Calculated properties

| Crystal | Symmetry | Case | Theory | Result |
|---|---|---|---|---|
| lithium aluminum tungsten nitride LiAlW2N4 | #58 | - | HSE06 | calculated smallest direct gap 2.33 eV |
| Ag2CuF6 | Pnnn | - | r2SCAN | atomic volume 14.2 Å³/atom |
| ScTeI7 | #12 | - | r²SCAN+rVV10 | mass density 4.86 g/cm3; formation energy with respect to competing phases 7 meV atom⁻¹; cohesive energy Ec 2.58 eV per atom |
| NaMgAlIrO6 | #146 | - | r²SCAN+rVV10 | K0 188 GPa |
| Ti2VGa | F-43m | - | r2SCAN | K0 109 GPa |
| NiPd6Sn | P4/mmm | double counting: fixed, bands: r2scan, kelvin: 600 | r²SCAN+DMFT at 600 K with a fixed double counting | magnetic-ion contribution to the states at the poorer edge of the DMFT gap (0 if there is no gap or a wide band sets it) 0.00 % |
| niobyl phosphate (NbO(PO4)) | #85 | (0 0 1)-oriented surface | r2SCAN | surface formation energy 0.40 J/m² |
| titanium tin oxide Ti2SnO4 | #51 | - | r²SCAN+U+rVV10 | atomic volume 13.0 Å³/atom |